Calculations on orthorhombic Cs2SnBrCl3I2 (space group #42) with HSE06 yield an electron band mass of 0.46 m_0. With PBEsol, we obtain for a neutral Zn vacancy in Cs4ZnAs2 (space group R-3m) (28-atom cell, from the pure elements) a defect formation enthalpy ΔH_f of 1.36 eV. Calculations on monoclinic Mg2Y2Pd8SnPb3 (space group #8) with SevenNet-0 (machine-learned potential) yield a polycrystalline transverse sound velocity of 1.082 km/s and a Debye temperature derived from elastic moduli of 136.4 K. With PET-OMAD-S (machine-learned potential), we obtain for a neutral missing P atom (VP) (site 4 of 4) in triclinic Ga2AlP2As (space group #1) (24-atom cell, chemical potentials of the pure elements) a defect formation enthalpy ΔH_f of 3.05 eV. With HSEsol, we obtain for a (010)-oriented film of CaNiAl (approximately 8 Å thick, indexed in the ordered unit cell, with Pt on the outermost Ni sites) a calculated bandgap energy of 0.00 eV. With PBEsol, we obtain for the (0 0 1) surface plane of tetragonal germanium (space group #136) (hydrogen-terminated film, 10.0 Å thick) a surface formation energy with respect to the bulk and H2 molecules of 0.159 J/m2. Calculations on orthorhombic FePtO3 (space group #65) with HSE06 yield a largest on-site spin moment of 3.716 μ_B. With HSE06, we obtain for monoclinic RhPd4Pt4 (space group #8) a formation energy per atom of 0.00 eV per atom. Calculations on Li substituting for Ni (LiNi) (site 2 of 2) in tetragonal Fe5CoNi4 (space group #123) (with 25% lithium) with PBEsol yield a cell length a of 2.457 Å, a unit-cell edge length c of 18.41 Å, a mean dopant–neighbour distance over the 12 closest atoms of 2.649 Å and a relative variation of the volume per atom of 3.254 %. Calculations on a freestanding sheet of monoclinic KSnFBr2 (space group #11) (1L nanosheet) with rVV10 yield a valence band maximum below the vacuum level of 6.03 eV. With SCAN+rVV10, we obtain for tetragonal Hf3Si (space group #139) an average DOS within approximately ±0.2 eV of the Fermi level of 0.701 states/eV per atom and a mean Fermi velocity ⟨v_F⟩ of 3.748 10⁵ m/s. With r2SCAN, we obtain for a neutral missing Ra atom (VRa) in orthorhombic RaAg2SnSe4 (space group #23) (32-atom cell, chemical potentials of the pure elements) a defect formation enthalpy ΔH_f of 6.21 eV. With r2SCAN, we obtain for the (11-20) surface plane of rhombohedral KO3I (6.2 Å thick layer) a surface energy per unit area of 0.19 J/m2. With PBEsol, we obtain for the (1 0 0) surface plane of tetragonal FeCo5Ni2 (space group #139) (8.7 Å thick layer) an electron work function of 4.79 eV. With r2SCAN, we obtain for Bi substituting for Si (BiSi) (site 1 of 2) in tetragonal Ge3Si2 (space group #119) (1 of 20 replaced) a calculated largest E_g near the Fermi energy of 0.643 eV and a calculated E_LUMO − E_HOMO of 0.000 eV. As measured, Si0.4Ge0.6 (alloy, amorphous) has an optical gap of 1.53 eV (film, hydrogenated (about 10 at.% H), E04 gap (absorption 10^4 cm-1), photothermal deflection spectroscopy). Calculations on hexagonal MnNi6Zn (space group #187) with PBEsol yield an average DOS within approximately ±0.4 eV of the Fermi level of 1.134 states/eV per atom, an electron spin polarization in an energy window around E_F of -14.46 % and a largest on-site spin moment of 3.001 μ_B.